Relaxed structures from a DFT study of interstitial P in Ga3AlAs4 (P-43m)

They can include metastable forms and reference structures, such as a clean host or a free molecule. Learned potentials proposed many of the starting structures, and made any amorphous part.

A periodic cell (Al12As48Ga36P, atomic moments summing to 0.5 μB), relaxed in r2SCAN:
97
Lattice="5.6712 11.3425 5.6712 5.6712 5.6712 -11.3425 -5.6712 11.3425 -5.6712" pbc="T T T"
As 1.418 18.444 -15.588
As 1.419 15.592 -12.768
As 4.23 24.148 -12.759
Ga 2.838 14.144 -11.385
Al -0.001 17.006 -11.354
Ga 2.844 19.848 -11.377
Al 5.663 5.689 -11.33
As 4.282 15.544 -10.001
As 1.412 18.436 -9.962
As 4.243 21.34 -10.019
As 4.257 9.931 -9.932
As 1.419 12.743 -9.941
As -1.415 15.589 -9.93
Ga 2.687 16.8 -8.69
Ga 5.854 20.079 -8.735
Ga 2.854 5.69 -8.482
Ga 0.017 8.519 -8.495
Ga 5.67 8.516 -8.504
Ga 2.849 11.35 -8.508
Ga -0.086 14.077 -8.529
Ga 5.679 14.178 -8.508
Ga 8.508 17.036 -8.5
Ga 0.015 19.838 -8.505
Ga 2.861 22.703 -8.515
Ga 5.676 25.526 -8.521
Ga -2.879 11.38 -8.424
As 4.27 7.099 -7.074
As 1.437 9.939 -7.078
As 7.09 9.937 -7.095
As 4.261 12.77 -7.084
As 1.302 15.46 -7.134
As 7.055 15.637 -7.092
As 1.435 21.276 -7.102
As 7.216 21.395 -7.143
As 4.266 24.111 -7.089
As -1.457 12.746 -7.03
P 3.523 17.545 -6.709
As 4.945 19.274 -6.691
Ga 2.837 2.837 -5.67
Al 0.029 5.683 -5.685
Ga -2.822 8.527 -5.679
Ga 2.855 8.518 -5.664
Al 0.009 11.34 -5.66
Al 5.688 11.357 -5.672
Ga 2.829 14.18 -5.67
Ga 8.487 14.221 -5.663
Al 0.032 17.001 -5.701
Ga 8.498 19.865 -5.685
Al 5.69 22.681 -5.695
Ga -2.831 14.208 -5.64
Al 5.625 16.98 -5.611
Ga 2.803 19.995 -5.533
As 1.437 7.096 -4.256
As 4.285 9.934 -4.255
As -1.406 9.932 -4.248
As 1.431 12.75 -4.248
As 7.099 12.768 -4.249
As 4.28 15.525 -4.181
As -1.396 15.626 -4.245
As 9.924 15.616 -4.245
As 1.413 18.438 -4.235
As 7.103 18.419 -4.234
As 4.263 21.38 -4.144
Ga -2.728 5.756 -2.88
Ga 0.006 2.853 -2.833
Ga 2.851 5.674 -2.836
Ga 0.047 8.543 -2.843
Ga -2.835 11.344 -2.839
Ga 2.87 11.349 -2.834
Ga 5.695 14.14 -2.785
Ga 0.024 14.193 -2.845
Ga -2.825 17.029 -2.83
Ga 2.863 17.011 -2.835
Ga -0.014 19.856 -2.826
As 1.429 4.267 -1.412
As -1.348 7.123 -1.436
As 4.271 7.088 -1.413
As 1.452 9.948 -1.417
As 4.289 12.729 -1.391
As -1.403 12.769 -1.442
As 1.427 15.618 -1.417
As 7.108 15.599 -1.415
As 4.267 18.441 -1.416
As 1.387 21.268 -1.394
Al 0.012 5.677 0.002
Ga 2.851 8.511 0.003
Al 5.693 11.331 0.027
Al 0.006 11.354 -0.029
Ga 2.874 14.19 -0.032
Al 0.012 17.076 -0.043
As 1.43 7.093 1.416
As 4.254 9.935 1.427
As 1.454 12.764 1.362
As 7.094 12.77 1.434
As 4.287 15.61 1.39
As 1.44 18.454 1.403
As 4.258 12.776 4.254

A periodic cell (Al12As48Ga36P, atomic moments summing to 0.5 μB), relaxed in r2SCAN:
97
Lattice="5.6712 11.3425 5.6712 5.6712 5.6712 -11.3425 -5.6712 11.3425 -5.6712" pbc="T T T"
Ga 2.827 11.35 -14.178
Ga 0.003 14.18 -14.18
Ga 2.996 16.781 -13.966
As 4.247 12.749 -12.741
As 1.395 15.534 -12.673
As 4.258 18.444 -12.721
Ga 2.852 8.515 -11.333
Al 5.652 11.352 -11.319
Ga 2.839 14.143 -11.29
Al 0.009 17.033 -11.324
Al 5.667 17.012 -11.325
Ga 2.829 19.854 -11.305
Al 5.663 22.701 -11.344
As 6.462 7.903 -10.326
As 4.142 10.041 -9.88
As 1.365 12.773 -9.917
As 7.077 12.774 -9.918
As -1.41 15.602 -9.944
As 4.251 15.596 -9.907
As 1.409 18.442 -9.897
As 4.258 21.282 -9.917
Ga 2.846 5.702 -8.517
Ga 2.745 11.419 -8.468
Ga 8.488 11.368 -8.492
Ga -0.031 14.179 -8.511
Ga 5.667 14.186 -8.483
Ga 2.834 17.016 -8.491
Ga 5.675 19.855 -8.505
Ga 2.831 22.7 -8.506
Ga 5.52 8.737 -8.303
As 1.371 9.959 -7.074
As -1.448 12.763 -7.084
As 4.231 12.783 -7.068
As 1.402 15.586 -7.1
As 7.09 15.614 -7.085
As 4.255 18.442 -7.086
As 1.414 21.289 -7.084
As 7.093 21.268 -7.085
As 4.248 24.112 -7.093
As 4.235 7.108 -7.047
As 7.102 10.006 -6.991
Ga -2.818 14.371 -5.825
Ga -2.825 8.515 -5.675
Ga 2.814 8.559 -5.67
Ga 2.821 14.198 -5.656
Ga 8.523 14.21 -5.668
Al -0.017 16.997 -5.699
Al 5.672 17.027 -5.669
Ga 2.829 19.856 -5.676
Al 5.663 22.686 -5.686
Al -0.045 11.338 -5.622
Al 5.659 11.41 -5.619
P -3.549 11.789 -4.599
As 1.443 7.088 -4.301
As 4.254 15.611 -4.253
As 9.956 15.632 -4.251
As 1.41 18.394 -4.307
As 7.085 18.449 -4.255
As 4.252 21.278 -4.266
As -1.299 9.786 -4.198
As 4.249 9.954 -4.244
As 1.405 12.76 -4.248
As 7.097 12.81 -4.231
As -1.435 15.614 -4.239
Ga 2.869 5.725 -2.919
Ga -0.006 19.8 -2.907
Ga 0.084 8.409 -2.797
Ga 5.664 8.532 -2.821
Ga 2.823 11.35 -2.818
Ga -0.015 14.168 -2.84
Ga 5.671 14.209 -2.819
Ga 2.822 17.016 -2.847
Ga 5.659 19.858 -2.836
Ga 2.81 22.675 -2.847
As 1.391 4.39 -1.542
As 1.393 21.19 -1.504
As 4.248 7.098 -1.427
As 1.412 9.923 -1.401
As 4.246 12.778 -1.416
As 1.392 15.609 -1.426
As 7.103 15.622 -1.421
As -1.419 18.445 -1.423
As 4.244 18.425 -1.429
Al 0.041 22.639 -0.069
Ga 2.834 8.511 0.002
Al 5.657 11.354 -0.001
Ga 2.816 14.194 -0.01
Ga 8.5 14.184 -0.004
Al 5.668 17.019 -0.016
As 4.246 9.927 1.406
As 1.406 12.768 1.404
As 7.077 12.769 1.411
As 4.237 15.617 1.399
As 1.418 18.442 1.411
Ga 2.822 11.354 2.814
Ga 5.651 14.195 2.815
As 4.247 12.744 4.229

A periodic cell (Al12As48Ga36P, atomic moments summing to 0.5 μB), relaxed in r2SCAN with forces of up to 0.10 eV/Å left:
97
Lattice="5.6712 11.3425 5.6712 5.6712 5.6712 -11.3425 -5.6712 11.3425 -5.6712" pbc="T T T"
As 1.299 15.451 -12.812
P 3.575 17.369 -12.445
Al 0.046 17.006 -11.381
Ga 2.863 8.513 -11.332
Al 0.011 11.336 -11.328
Ga 2.836 14.18 -11.338
Al 5.636 16.945 -11.283
Ga 2.811 20.086 -11.161
As 4.295 9.924 -9.921
As 1.435 12.745 -9.919
As -1.382 15.634 -9.916
As 1.45 18.441 -9.937
As 7.085 18.419 -9.914
As 4.285 15.513 -9.836
As 4.275 21.424 -9.774
Ga 2.847 5.669 -8.507
Ga 0.04 8.526 -8.513
Ga 5.698 8.485 -8.498
Ga -2.831 11.344 -8.513
Ga 2.871 11.338 -8.507
Ga 0.025 14.188 -8.518
Ga 2.866 17.008 -8.507
Ga 8.513 17.026 -8.492
Ga 0.003 19.845 -8.519
Ga 5.687 19.864 -8.489
Ga 5.579 25.409 -8.534
Ga 5.69 14.127 -8.44
Ga 2.783 22.742 -8.4
As 4.272 7.082 -7.088
As 1.451 9.936 -7.093
As 7.096 9.951 -7.096
As 4.271 12.724 -7.051
As -1.402 12.766 -7.112
As 1.422 15.614 -7.09
As 7.104 15.594 -7.08
As 4.267 18.437 -7.085
As 1.385 21.259 -7.065
As 7.112 21.276 -7.072
As 4.214 24.097 -7.013
Al 0.011 5.667 -5.671
Ga 2.848 8.501 -5.672
Al 0.008 11.346 -5.707
Ga -2.826 14.172 -5.705
Ga 2.851 14.181 -5.693
Ga 8.509 14.179 -5.666
Al 5.694 17.02 -5.68
Al 0.009 17.066 -5.712
Ga 2.846 19.862 -5.676
Ga 2.844 2.879 -5.632
Al 5.68 11.334 -5.64
As -1.377 9.824 -4.379
As 1.433 7.077 -4.255
As -4.25 12.753 -4.289
As 1.43 12.756 -4.286
As 4.275 15.598 -4.284
As 9.927 15.587 -4.257
As -1.433 15.663 -4.339
As 1.432 18.445 -4.267
As 7.109 18.435 -4.258
As 4.25 9.925 -4.248
As 7.09 12.77 -4.237
As 4.265 21.267 -4.248
Ga -2.976 11.065 -3.083
Ga 0.138 14.382 -3.021
Ga 2.915 17.064 -2.881
Ga 0.001 19.853 -2.853
Ga -0.001 2.837 -2.834
Ga -2.824 5.672 -2.837
Ga 2.855 5.68 -2.827
Ga 0.01 8.494 -2.843
Ga 2.839 11.356 -2.827
Ga 5.669 14.19 -2.834
Ga -2.817 17.035 -2.844
As 1.512 15.699 -1.456
As 4.311 18.43 -1.453
As 1.42 4.26 -1.427
As -1.409 7.092 -1.415
As 4.245 7.13 -1.424
As 1.397 9.947 -1.428
As 4.253 12.774 -1.412
As 7.097 15.601 -1.414
As -1.408 18.439 -1.418
As 1.418 21.263 -1.432
As -0.883 13.553 -1.027
Ga 2.833 19.788 -0.074
Al 0.019 5.681 -0.002
Ga 2.823 8.536 0.001
Al 5.663 11.355 0.012
Ga 2.818 14.188 -0.01
Al 0.014 17.02 -0.012
Al -0.003 22.674 -0.013
As 1.424 7.097 1.422
As 4.249 9.94 1.421
As 7.092 12.772 1.421
As 4.255 15.595 1.41
As 1.425 18.414 1.401
As 4.263 12.761 4.261

A periodic cell (Al6As24Ga18P, charge +1), relaxed in HSE06 with forces of up to 0.11 eV/Å left:
49
Lattice="-5.6712 -5.6712 5.6712 -5.6712 5.6712 5.6712 -5.6712 0 -11.3425" pbc="T T T"
As -6.984 1.29 -7.195
Ga -8.503 -2.781 -5.671
Al -5.596 -0.055 -5.689
Ga -8.577 2.008 -5.592
P -9.136 4.136 -5.155
As -7.047 -1.409 -4.259
As -4.257 1.412 -4.259
As -9.933 -4.139 -4.222
As -10.099 1.045 -4.047
Ga -5.723 2.84 -2.916
Ga -11.259 2.912 -2.905
Ga -5.625 -2.786 -2.827
Ga -11.364 -2.713 -2.831
Ga -2.802 0.047 -2.835
Ga -8.445 -0.139 -2.716
As -12.719 1.546 -1.454
As -9.827 4.276 -1.453
As -4.225 -1.347 -1.439
As -7.086 1.445 -1.436
As -7.042 -4.12 -1.337
As -9.937 -1.431 -1.315
Al -11.257 0.185 -0.069
Al -5.662 0.035 -0.02
Ga -8.429 2.896 0.009
Ga -8.504 -2.803 0.091
As -7.076 -1.35 1.42
As -12.697 -1.089 1.424
As -4.242 1.426 1.403
As -9.862 1.51 1.421
As -7.014 4.305 1.439
Ga -2.814 -0.055 2.742
Ga -5.666 -2.791 2.801
Ga -8.486 0.052 2.825
Ga -5.614 2.838 2.846
Ga -14.153 0.211 2.94
As -7.116 -4.148 4.232
As -9.99 -1.367 4.171
As -4.231 -1.401 4.212
As -7.052 1.445 4.258
Ga -8.602 -2.802 5.609
Al -5.745 -0.112 5.622
Ga -8.484 2.898 5.605
Al -5.683 -5.512 5.664
Al -11.319 0.052 5.656
As -9.914 1.519 7.01
As -7.025 4.274 6.995
As -7.18 -1.432 7.056
Ga -8.395 0.209 8.371
As -9.943 -1.07 9.737

A periodic cell (Al6As24Ga18P, net moment 1 μB), relaxed in HSE06:
49
Lattice="-5.6712 -5.6712 5.6712 -5.6712 5.6712 5.6712 -5.6712 0 -11.3425" pbc="T T T"
Ga -8.447 -0.014 -8.493
As -9.883 -1.4 -7.061
As -7.029 1.407 -7.07
Al -11.232 -5.564 -5.594
Ga -8.469 -2.794 -5.624
Al -11.315 -0.008 -5.639
Al -5.621 0.019 -5.631
Ga -8.358 2.717 -5.51
As -12.687 4.291 -4.294
As -12.726 -1.406 -4.179
As -7.043 -1.389 -4.22
As -9.915 1.396 -4.199
As -9.881 -4.143 -4.14
Ga -8.479 -0.012 -2.792
Ga -2.761 0.004 -2.83
Ga -14.039 0.129 -2.808
Ga -11.29 2.914 -2.847
Ga -11.289 -2.761 -2.726
As -7.039 -4.225 -1.361
As -4.221 -1.394 -1.449
As -7.067 1.402 -1.385
As -12.653 1.533 -1.373
As -9.91 4.317 -1.441
As -9.889 -1.366 -1.315
P -14.85 -0.956 -0.672
Ga -8.594 2.803 -0.077
Al -5.647 -0.037 -0.006
Ga -8.474 -2.824 0.05
Al -11.357 0.007 0.067
As -7.189 4.181 1.306
As -4.182 1.343 1.367
As -9.924 1.413 1.442
As -9.878 -4.239 1.467
As -7.058 -1.405 1.457
As -12.661 -1.457 1.552
Ga -5.838 2.562 2.627
Ga -11.26 -2.852 2.946
Ga -5.636 -2.817 2.869
Ga -14.108 0.04 2.868
Ga -8.521 -0.024 2.864
Ga -11.313 2.841 2.856
As -7.057 -4.205 4.315
As -9.911 -1.387 4.34
As -7.112 1.36 4.297
Ga -8.475 2.9 5.646
Ga -8.478 -2.785 5.713
Al -11.333 0.009 5.747
As -9.863 1.485 7.091
As -10.757 -0.994 9.054

A periodic cell (Al6As24Ga18P, charge -1), relaxed in HSE06:
49
Lattice="-5.6712 -5.6712 5.6712 -5.6712 5.6712 5.6712 -5.6712 0 -11.3425" pbc="T T T"
As -7.058 1.399 -7.112
Ga -8.498 -2.592 -5.782
Al -5.641 -0.017 -5.685
Ga -8.481 2.824 -5.687
Al -11.202 5.548 -5.662
As -10.476 -3.465 -4.722
As -4.155 1.313 -4.283
As -9.912 1.407 -4.274
As -7.052 -1.382 -4.238
Ga -2.745 -0.059 -2.867
Ga -8.516 -0.003 -2.836
Ga -5.534 2.671 -2.815
Ga -11.356 2.79 -2.847
Ga -11.396 -2.654 -2.693
As -4.231 -1.447 -1.471
As -7.066 1.365 -1.411
As -12.815 1.451 -1.397
As -9.921 -1.328 -1.314
As -9.939 4.123 -1.33
Ga -8.496 -2.852 -0.004
Al -5.644 -0.063 -0.044
Ga -8.495 2.742 0.046
Al -11.447 0.012 0.08
P -14.824 0.331 1.002
As -4.196 1.407 1.253
As -7.079 -1.433 1.399
As -7.038 4.19 1.37
As -12.614 -1.616 1.486
As -9.938 1.36 1.451
Ga -2.772 0.074 2.684
Ga -5.614 2.732 2.719
Ga -5.662 -2.834 2.827
Ga -8.497 -0.039 2.837
Ga -11.344 2.796 2.825
Ga -14.054 -0.281 3.013
As -4.22 -1.263 4.067
As -4.256 4.137 4.131
As -7 -4.35 4.235
As -9.877 -1.471 4.245
As -7.054 1.395 4.209
As -12.75 1.379 4.262
Ga -8.38 -2.835 5.622
Al -5.643 -0.008 5.639
Ga -8.479 2.819 5.621
Al -11.304 -0.028 5.651
As -7.055 4.223 7.045
As -7.121 -1.312 7.11
As -9.937 1.446 7.053
Ga -8.57 0.044 8.506

A periodic cell (Al6As24Ga18P, net moment 1 μB), relaxed in HSE06 with forces of up to 0.12 eV/Å left:
49
Lattice="-5.6712 -5.6712 5.6712 -5.6712 5.6712 5.6712 -5.6712 0 -11.3425" pbc="T T T"
As -7.061 1.392 -7.107
Ga -8.466 -2.644 -5.85
Al -5.647 -0.03 -5.681
Ga -8.472 2.811 -5.683
As -10.493 -3.474 -4.677
As -7.077 -1.422 -4.252
As -4.175 1.317 -4.28
As -9.905 1.398 -4.275
As -12.7 4.24 -4.296
Ga -2.765 -0.067 -2.872
Ga -11.337 2.787 -2.857
Ga -8.498 -0.002 -2.845
Ga -5.538 2.693 -2.817
Ga -11.45 -2.62 -2.665
As -4.225 -1.456 -1.464
As -12.773 1.407 -1.418
As -7.055 1.367 -1.421
As -9.89 -1.353 -1.338
As -9.936 4.123 -1.34
Ga -8.49 -2.87 0.002
Al -5.64 -0.064 -0.045
Ga -8.477 2.744 0.034
Al -11.367 -0.003 0.066
P -14.875 0.384 1.077
As -4.206 1.396 1.285
As -7.079 -1.433 1.392
As -7.04 4.191 1.381
As -12.607 -1.596 1.465
As -9.912 1.372 1.452
Ga -2.774 0.058 2.703
Ga -5.626 2.736 2.737
Ga -5.664 -2.833 2.803
Ga -8.491 -0.046 2.834
Ga -11.332 2.792 2.82
Ga -14.004 -0.293 3.051
As -4.236 -1.284 4.087
As -4.245 4.14 4.145
As -7.044 -4.305 4.208
As -9.883 -1.458 4.244
As -7.063 1.395 4.208
As -12.73 1.385 4.27
Ga -8.426 -2.832 5.635
Al -5.656 0.004 5.642
Ga -8.464 2.822 5.629
Al -5.587 5.583 5.588
Al -11.301 -0.032 5.663
As -7.147 -1.309 7.102
As -9.929 1.447 7.051
Ga -8.578 0.045 8.501

A periodic cell (Al6As24Ga18P, charge -3), relaxed in HSE06 with forces of up to 0.12 eV/Å left:
49
Lattice="-5.6712 -5.6712 5.6712 -5.6712 5.6712 5.6712 -5.6712 0 -11.3425" pbc="T T T"
Ga -8.42 0.065 -8.517
As -7.114 1.565 -7.015
Al -5.683 0.037 -5.707
Ga -8.607 -2.785 -5.639
Ga -8.189 2.831 -5.157
As -7.118 -1.365 -4.269
As -4.099 1.266 -4.27
As -12.752 -1.231 -4.235
As -9.934 1.419 -4.187
As -10.159 -3.929 -4.145
Ga -5.679 -2.821 -2.894
Ga -2.651 -0.06 -2.863
Ga -11.432 2.867 -2.857
Ga -8.569 -0.035 -2.763
Ga -11.414 -2.549 -2.688
Ga -5.264 2.523 -2.557
As -7.155 -4.242 -1.53
As -4.226 -1.392 -1.522
As -12.88 1.461 -1.454
As -9.976 4.293 -1.502
As -7.077 1.34 -1.351
As -10.027 -1.262 -1.19
Al -16.708 -0.029 -0.068
Ga -8.64 2.813 -0.095
Ga -8.533 -2.835 -0.029
Al -5.65 -0.094 -0.022
Al -11.808 -0.1 0.176
P -14.453 -0.641 0.374
As -7.141 4.194 1.225
As -1.334 -1.321 1.311
As -4.149 1.322 1.265
As -10.064 1.363 1.337
As -7.116 -1.422 1.418
As -12.288 -1.663 1.998
Ga -5.686 2.749 2.491
Ga -14.273 0.009 2.626
Ga -5.66 -2.81 2.804
Ga -8.566 0.025 2.797
As -4.433 4.178 3.848
As -7.059 1.464 4.129
As -4.234 -1.343 4.187
As -6.946 -4.285 4.274
As -9.759 -1.431 4.388
Al -11.378 0.016 5.558
Al -5.639 0.081 5.605
Ga -8.445 2.925 5.571
Ga -8.3 -2.82 5.718
As -9.968 1.541 6.914
Ga -8.699 0.077 8.4

A periodic cell (Al6As24Ga18P, charge +3), relaxed in HSE06:
49
Lattice="-5.6712 -5.6712 5.6712 -5.6712 5.6712 5.6712 -5.6712 0 -11.3425" pbc="T T T"
As -7.066 1.368 -7.118
Ga -8.506 -2.681 -5.674
Al -5.661 0.009 -5.652
Ga -8.506 2.7 -5.674
As -9.921 -4.242 -4.257
As -7.055 -1.397 -4.229
As -9.937 1.362 -4.233
Ga -11.247 2.939 -2.931
Ga -11.426 -2.735 -2.752
Ga -8.48 -0.005 -2.827
Ga -2.838 -0.019 -2.827
Ga -5.559 2.726 -2.732
As -7.056 -4.226 -1.393
As -9.878 -1.437 -1.419
As -4.259 -1.409 -1.42
As -12.757 1.436 -1.422
As -7.102 1.411 -1.402
As -9.925 4.244 -1.373
Ga -8.481 -2.839 0.026
P -14.167 -0.01 -0.003
Al -11.223 0.014 0.002
Al -5.67 -0.011 -0.003
Al -0.117 0.009 -0.005
Ga -8.489 2.819 0.023
As -9.902 -4.263 1.406
As -12.75 -1.425 1.419
As -7.08 -1.408 1.416
As -1.466 -1.435 1.414
As -9.903 1.435 1.448
As -4.235 1.407 1.396
As -7.087 4.265 1.413
Ga -5.77 2.726 2.728
Ga -5.682 -2.83 2.819
Ga -8.498 -0.017 2.825
Ga -2.857 -0.004 2.825
Ga -11.325 2.841 2.844
Ga -14.165 0.015 2.972
As -7.103 -4.235 4.218
As -4.284 -1.396 4.225
As -4.26 4.246 4.25
As -9.92 -1.405 4.257
As -7.104 1.411 4.261
Ga -8.518 -2.854 5.646
Al -5.681 0.008 5.649
Ga -8.529 2.831 5.638
Al -11.341 -0.012 5.67
As -7.083 -1.431 7.046
As -9.951 1.444 7.058
Ga -8.518 0.016 8.37

A periodic cell (Al6As24Ga18P, charge -2, net moment 1 μB), relaxed in HSE06 with forces of up to 0.15 eV/Å left:
49
Lattice="-5.6712 -5.6712 5.6712 -5.6712 5.6712 5.6712 -5.6712 0 -11.3425" pbc="T T T"
As -9.888 -1.427 -7.096
As -7.097 1.403 -7.071
Al -5.697 -0.044 -5.659
Ga -8.552 2.773 -5.652
Ga -8.472 -2.8 -5.607
Al -11.295 -0.048 -5.615
As -10.035 -4.239 -4.29
As -4.292 1.402 -4.255
As -10.033 1.484 -4.205
As -7.227 -1.114 -4.114
Ga -2.846 0.001 -2.865
Ga -11.372 -2.842 -2.81
Ga -5.762 -2.783 -2.844
Ga -5.701 2.764 -2.79
Ga -11.425 2.881 -2.758
Ga -8.585 0.224 -2.718
As -12.838 1.25 -1.645
As -9.898 4.321 -1.458
As -9.911 -1.415 -1.424
As -4.249 -1.417 -1.437
As -7.092 -4.225 -1.317
As -7.108 1.485 -1.264
Al -11.336 -0.034 -0.009
Al -5.686 -0.035 0.015
Ga -8.537 -2.83 0.054
Ga -8.611 2.876 0.073
P -12.336 1.708 1.009
As -12.734 -1.562 1.391
As -1.458 -1.413 1.4
As -4.283 1.401 1.421
As -7.097 4.235 1.446
As -7.024 -1.489 1.458
As -9.714 1.254 1.515
Ga -13.93 0.223 2.572
Ga -2.835 0.016 2.824
Ga -5.618 -2.897 2.853
Ga -8.353 -0.075 2.939
Ga -5.686 2.818 2.865
As -7.096 -4.292 4.229
As -4.25 4.239 4.243
As -9.936 -1.443 4.255
As -7.021 1.387 4.345
Ga -8.534 -2.897 5.631
Al -11.384 -0.041 5.671
Ga -8.521 2.816 5.661
Al -5.704 5.64 5.652
As -7.097 -1.511 7.018
As -9.97 1.378 7.013
Ga -8.568 -0.084 8.329

A periodic cell (Al6As24Ga18P, charge +2, net moment 1 μB), relaxed in HSE06:
49
Lattice="-5.6712 -5.6712 5.6712 -5.6712 5.6712 5.6712 -5.6712 0 -11.3425" pbc="T T T"
As -7.043 1.372 -7.136
Ga -8.462 -2.756 -5.717
Al -5.642 0.004 -5.66
Ga -8.488 2.666 -5.684
As -7.064 -1.394 -4.258
As -9.925 -4.148 -4.241
As -9.946 1.4 -4.237
Ga -5.643 -2.806 -2.853
Ga -8.495 -0.007 -2.852
Ga -11.323 2.882 -2.86
Ga -11.413 -2.72 -2.761
Ga -2.821 -0.003 -2.835
Ga -5.584 2.697 -2.717
As -7.029 -4.193 -1.384
As -9.894 -1.402 -1.403
As -4.25 -1.393 -1.431
As -7.123 1.389 -1.39
As -12.735 1.453 -1.446
As -9.913 4.26 -1.411
Ga -8.485 -2.812 0.02
Al -11.302 0.048 -0.025
Al -5.665 -0.006 -0.006
Al -0.094 0.03 -0.014
Ga -8.504 2.84 0.012
P -14.509 -0.391 0.303
As -9.896 -4.253 1.406
As -7.072 -1.4 1.418
As -9.917 1.43 1.423
As -4.225 1.414 1.387
As -7.078 4.266 1.406
As -12.666 -1.439 1.457
Ga -5.788 2.697 2.733
Ga -5.648 -2.812 2.809
Ga -8.51 -0.009 2.815
Ga -2.838 -0.011 2.803
Ga -14.147 0.052 2.985
As -7.084 -4.213 4.205
As -9.924 -1.413 4.244
As -4.247 -1.396 4.229
As -7.117 1.39 4.271
Ga -8.497 -2.832 5.646
Al -5.654 0.002 5.648
Ga -8.516 2.858 5.638
Al -11.323 -0.002 5.668
As -9.927 1.447 7.05
As -7.084 -1.4 7.051
As -7.09 4.251 7.065
Ga -8.468 0.072 8.419
As -9.939 -1.427 9.798

A periodic cell (Al6As24Ga18P, charge +1), relaxed in DD-RSH-CAM with forces of up to 0.11 eV/Å left:
49
Lattice="-5.6712 -5.6712 5.6712 -5.6712 5.6712 5.6712 -5.6712 0 -11.3425" pbc="T T T"
As -6.976 1.292 -7.194
Ga -8.504 -2.781 -5.671
Al -5.595 -0.056 -5.692
Ga -8.578 2.006 -5.588
P -9.145 4.137 -5.142
As -7.044 -1.406 -4.264
As -4.262 1.407 -4.261
As -9.937 -4.141 -4.222
As -10.109 1.037 -4.044
Ga -5.73 2.84 -2.925
Ga -11.257 2.916 -2.907
Ga -5.625 -2.786 -2.827
Ga -11.365 -2.708 -2.832
Ga -2.801 0.046 -2.835
Ga -8.444 -0.141 -2.714
As -12.714 1.549 -1.452
As -9.825 4.277 -1.451
As -4.229 -1.343 -1.437
As -7.083 1.445 -1.435
As -7.039 -4.122 -1.334
As -9.94 -1.431 -1.31
Al -11.256 0.187 -0.07
Al -5.662 0.037 -0.021
Ga -8.425 2.897 0.012
Ga -8.503 -2.804 0.095
As -7.072 -1.346 1.418
As -12.698 -1.091 1.412
As -4.245 1.422 1.402
As -9.863 1.508 1.419
As -7.006 4.306 1.442
Ga -2.811 -0.054 2.742
Ga -5.665 -2.792 2.8
Ga -8.485 0.052 2.826
Ga -14.151 0.21 2.938
Ga -5.607 2.838 2.853
As -7.116 -4.147 4.233
As -9.998 -1.365 4.165
As -4.232 -1.398 4.212
As -7.048 1.443 4.263
Ga -8.611 -2.802 5.605
Al -5.747 -0.116 5.621
Ga -8.485 2.899 5.604
Al -5.683 -5.508 5.662
Al -11.319 0.05 5.656
As -9.916 1.514 7.008
As -7.02 4.277 6.989
As -7.184 -1.434 7.05
Ga -8.392 0.209 8.372
As -9.938 -1.072 9.747

A periodic cell (Al6As24Ga18P, net moment 1 μB), relaxed in DD-RSH-CAM:
49
Lattice="-5.6712 -5.6712 5.6712 -5.6712 5.6712 5.6712 -5.6712 0 -11.3425" pbc="T T T"
Ga -8.445 -0.018 -8.494
As -9.885 -1.398 -7.06
As -7.026 1.401 -7.071
Al -11.233 -5.561 -5.594
Ga -8.469 -2.795 -5.625
Al -11.315 -0.013 -5.64
Al -5.621 0.019 -5.63
Ga -8.363 2.713 -5.516
As -12.684 4.293 -4.3
As -12.724 -1.404 -4.181
As -7.041 -1.387 -4.223
As -9.922 1.391 -4.202
As -9.883 -4.144 -4.14
Ga -8.48 -0.012 -2.793
Ga -2.756 0.004 -2.83
Ga -14.041 0.128 -2.807
Ga -11.29 2.916 -2.847
Ga -11.289 -2.758 -2.725
As -7.037 -4.228 -1.358
As -4.224 -1.39 -1.45
As -7.065 1.4 -1.382
As -12.65 1.531 -1.37
As -9.913 4.324 -1.44
As -9.891 -1.362 -1.31
P -14.849 -0.948 -0.666
Ga -8.596 2.803 -0.08
Al -5.646 -0.038 -0.006
Ga -8.474 -2.824 0.05
Al -11.359 0.007 0.068
As -7.184 4.18 1.305
As -4.179 1.338 1.363
As -9.926 1.41 1.44
As -9.879 -4.243 1.466
As -12.662 -1.458 1.546
As -7.055 -1.402 1.455
Ga -5.834 2.558 2.629
Ga -11.259 -2.853 2.946
Ga -5.636 -2.818 2.869
Ga -14.106 0.04 2.865
Ga -8.521 -0.023 2.864
Ga -11.314 2.841 2.856
As -7.056 -4.205 4.319
As -9.915 -1.381 4.343
As -7.109 1.356 4.305
Ga -8.477 2.901 5.644
Ga -8.479 -2.782 5.713
Al -11.334 0.011 5.75
As -9.864 1.482 7.089
As -10.761 -0.989 9.06

A periodic cell (Al6As24Ga18P, charge -1), relaxed in DD-RSH-CAM:
49
Lattice="-5.6712 -5.6712 5.6712 -5.6712 5.6712 5.6712 -5.6712 0 -11.3425" pbc="T T T"
As -7.057 1.394 -7.106
Ga -8.498 -2.598 -5.782
Al -5.645 -0.018 -5.682
Ga -8.481 2.828 -5.687
Al -11.201 5.548 -5.664
As -10.483 -3.471 -4.721
As -4.156 1.308 -4.286
As -9.914 1.405 -4.28
As -7.053 -1.382 -4.239
Ga -2.744 -0.061 -2.866
Ga -8.518 -0.003 -2.837
Ga -5.532 2.671 -2.814
Ga -11.354 2.789 -2.849
Ga -11.397 -2.654 -2.684
As -4.234 -1.446 -1.47
As -12.811 1.447 -1.397
As -7.065 1.363 -1.409
As -9.922 -1.322 -1.307
As -9.947 4.126 -1.325
Ga -8.497 -2.851 -0.003
Al -5.646 -0.065 -0.045
Ga -8.495 2.742 0.046
Al -11.447 0.014 0.081
P -14.818 0.331 0.993
As -4.198 1.405 1.244
As -7.075 -1.432 1.399
As -9.939 1.358 1.45
As -7.035 4.192 1.366
As -12.612 -1.611 1.484
Ga -2.77 0.077 2.681
Ga -5.615 2.727 2.715
Ga -5.662 -2.835 2.831
Ga -8.497 -0.04 2.839
Ga -11.345 2.796 2.824
Ga -14.057 -0.277 3.016
As -4.22 -1.26 4.069
As -4.258 4.137 4.13
As -6.997 -4.355 4.239
As -7.051 1.392 4.212
As -9.88 -1.468 4.25
As -12.749 1.38 4.265
Ga -8.374 -2.834 5.621
Al -5.642 -0.01 5.638
Ga -8.478 2.82 5.621
Al -11.305 -0.026 5.651
As -9.94 1.447 7.049
As -7.051 4.226 7.043
As -7.117 -1.309 7.11
Ga -8.572 0.046 8.507
